At the r2SCAN+U level, Mg₂MoO₄ (space group P4₁22) shows a shear modulus G of 66 GPa and a Young's modulus (Y) of 172 GPa.

At the DFT (r2SCAN) level, TiAs2 (space group Pnnm) shows a shear modulus G of 75 GPa and a Young's modulus (Y) of 185 GPa.

At the DFT (r2SCAN) level, YAuIn₂ (space group Cmcm) shows a shear modulus G of 33 GPa and a Young's modulus (Y) of 88 GPa.

At the r2SCAN+U level, BaMn₆O₁₂ (space group C2/m) shows a shear modulus G of 47 GPa and a Young's modulus (Y) of 128 GPa.

At the DFT (r2SCAN) level, Sc₇In₃ (space group Cmmm) shows a shear modulus G of 38 GPa and a Young's modulus (Y) of 96 GPa.

According to r2SCAN+rVV10, Cs₆ScS₄ (space group P6₃mc) has a shear modulus G of 9 GPa and a Young's modulus (Y) of 22 GPa.

At the DFT (r2SCAN) level, Pr₂TiO₅ (space group Pnma) shows a shear modulus G of 57 GPa and a Young's modulus (Y) of 149 GPa.

At the r2SCAN+U level, Fe₃PaO₈ (space group Cm) shows a shear modulus G of 65 GPa and a Young's modulus (Y) of 172 GPa.